Computed values

When an N atom (bonded to 2 H and C, and to Cu of the surface) of intact adsorbed aniline on bare Cu(100) surface (surface coverage 0.99 nm⁻²) is calculated with r2SCAN ΔSCF on r2SCAN+rVV10 geometries (remark: not checked against measurements), the core-level N 1s binding-energy shift (relative to N bonded to 2 H and C in gaseous aniline, after adding the adsorbate-free surface's work function) is -0.11 eV, the initial-state part of the N 1s shift (relative to N bonded to 2 H and C in gaseous aniline, after adding the adsorbate-free surface's work function) is 2.53 eV and the final-state (screening) part of the N 1s shift (relative to N bonded to 2 H and C in gaseous aniline, after adding the adsorbate-free surface's work function) is -2.64 eV.
We ran PBEsol ΔSCF on HSE06 geometries on an N atom (bonded to 1 Ge at 1.80 Å and 3 Ga at 2.00 to 2.08 Å; bonded to the added Ge; 1.5 Å into the GaN from the interface at the Ga face (0001) of GaN) at a Ga dangling bond (backed by three N) with Ge in place of the Ga (charge +2; 1.3 Å into the GaN from the interface at the Ga face (0001) of GaN) in a stack of Al₂SiO₅ film on the GaN(0001) substrate (remark: atoms' shifts narrowly missed their lab check; one small model of the interface) and found that its ΔEB(N 1s) with respect to the mean EB inside the GaN without the defect is 1.69 eV, its initial-state part of ΔEB(N 1s) w.r.t. the mean EB of interior sites in GaN with the defect absent is 1.75 eV and its final-state contribution to the N 1s binding-energy shift relative to the mean line inside defect-free GaN is -0.06 eV.
When an N atom (bonded to 1 Ge at 1.89 Å and 3 Ga at 1.91 to 1.98 Å; bonded to the added Ge; 1.6 Å into the GaN from the interface at the Ga face (0001) of GaN) at a Ga dangling bond (backed by three N) with Ge in place of the Ga (charge +1; spin moment 1 μB; 0.7 Å into the GaN from the interface at the Ga face (0001) of GaN) in a stack of SiO2 on the polar faces of GaN is calculated with PBEsol ΔSCF on HSE06 geometries (remark: atoms' shifts narrowly missed their lab check; one small model of the interface; the mean of any spin-split line), the ΔEB(N 1s) with respect to the mean EB inside the GaN without the defect is 0.45 eV.
When an N atom (in C2CoNO3; bonded to O and Co) of the adsorbed product of the step Co(CO)3(NO) → Co(CO)2(NO)* + CO on (0001) face of beta-Si₃N₄ bearing 6.0 NH₂ and 6.0 NH species per square nanometre (surface coverage 0.67 nm⁻²) is calculated with r2SCAN ΔSCF on r2SCAN+rVV10 geometries (remark: not checked against measurements; the product may have lower forms; less sure, as electrons probably drifted into a level that the hole pulls down), the XPS chemical shift of N 1s vs. N bonded to O and Co in the free Co(CO)₃(NO) molecule is -3.27 eV and the core-hole screening contribution to the N 1s binding-energy shift relative to N bonded to O and Co in gaseous Co(CO)₃(NO) is -1.10 eV.
We ran r2SCAN ΔSCF on HSE06 geometries on an N atom (bonded to 3 Si at 1.74 to 1.80 Å; 3.4 Å from the defect's centre; 2.5 Å into the amorphous Si3N4 from the interface) at an N vacancy (charge -1; 3.2 Å into the amorphous Si3N4 from the interface) in a stack of Si₃N₄ layer on the (001) surface of silicon (remark: atoms' shifts narrowly missed their lab check; one small model of the interface) and found that its EB − ⟨EB⟩ for N 1s (average taken inside the amorphous Si₃N₄ without the defect) is -1.07 eV.
We ran HSE06 ΔSCF on r2SCAN+rVV10 geometries on an N atom (bonded to 2 C and Zr, and to Si of the surface) of intact adsorbed Zr(NMe2)4 on F-terminated α-cristobalite SiO₂(101) (4.9 F/nm²) (surface coverage 0.61 nm⁻²) (remark: not checked against measurements; at best metastable, as a reacted form is lower) and found that its N 1s BE shift vs. N bonded to 2 C and Zr in TDMAZ vapor is 2.50 eV.
We ran PBEsol ΔSCF on r2SCAN geometries on the Si–Y complex (Si_{Al}–Y_{Al}) in wurtzite AlN (P6₃mc) (charge +1, atom: N with 1 Si at 1.73 Å, 2 Al at 1.90 to 1.92 Å and 1 Y at 2.20 Å, 1.7 Å from the defect) (remark: such values missed their lab check) and found that its N 1s core-level shift relative to the perfect crystal is 0.64 eV.
When an N atom (bonded to 2 H and N; one of 2 alike) of gaseous hydrazine (N2H4) (isolated gas-phase molecule) is calculated with CCSD(T) with a fixed core hole on r2SCAN+rVV10 geometries, the N 1s CLS relative to N coordinated to 3 H in an isolated NH₃ molecule is 0.45 eV.
When an N atom (in C6H18HfN3; bonded to 2 C and Hf) of the adsorbed product of the step O-H* + HfCp(NMe2)3 → O-Hf(NMe2)3* + CpH on hydroxylated monoclinic HfO2(-111), with 2.3 terminal OH and 2.3 bridging OH per nm² (coverage 0.76 per nm²) is calculated with r2SCAN ΔSCF on r2SCAN+rVV10 geometries (remark: not checked against measurements; the product may have lower forms), the core-level N 1s binding-energy shift relative to N bonded to 2 C and Hf in gaseous HfCp(NMe2)3, a mean over 3 such atoms is -0.18 eV, the initial-state effect on the N 1s CLBE shift, referenced to N bonded to 2 C and Hf in HfCp(NMe2)3 vapor, mean over 3 such atoms is 0.59 eV and the final-state (screening) part of the N 1s shift relative to N bonded to 2 C and Hf in gaseous HfCp(NMe2)3, a mean over 3 such atoms is -0.77 eV.
We ran r2SCAN ΔSCF on Sc on Ga's site next to interstitial H in wurtzite GaN (P63mc) (charge +1, atom: N with 1 H at 1.03 Å, 3 Ga at 2.05 to 2.06 Å and 1 Sc at 2.15 Å, 1.0 Å from the defect) (remark: such values missed their lab check) and found that its N 1s core-level shift relative to the perfect crystal is 1.55 eV, its N 1s initial-state CLS vs. defect-free bulk is 1.23 eV and its final-state relaxation contribution to the N 1s BE shift from the perfect-lattice value is 0.32 eV.
When an N atom (bonded to 3 Si, and to Si of the surface) of intact adsorbed trisilylamine on pristine Si₀.₅Ge₀.₅(100) with buckled dimers in a p(2×2) arrangement (surface coverage 0.82 nm⁻²) is calculated with PBEsol ΔSCF on r2SCAN+rVV10 geometries (remark: not checked against measurements; one random arrangement of the alloy; at best metastable, as a reacted form is lower), the N 1s CLS relative to N coordinated to 3 Si in an isolated SiH₃(NSi₂H₆) molecule is 0.09 eV.
When an N atom (bonded to 2 C and Si, and to Ta of the surface) of intact adsorbed SiMe3(NMe2) on a-Ta₂O₅ (4.7 OH/nm²) (surface coverage 0.79 nm⁻²) is calculated with PBEsol ΔSCF on r2SCAN+rVV10 geometries (remark: not checked against measurements; one small patch, and a learned potential made the glass; the surface is metastable, as it has a lower form; at best metastable, as a reacted form is lower), the N 1s core-electron binding energy (CEBE) relative to that of N with 2 C and one Si as bonded neighbours in the free Me3SiNMe2 molecule is -0.37 eV.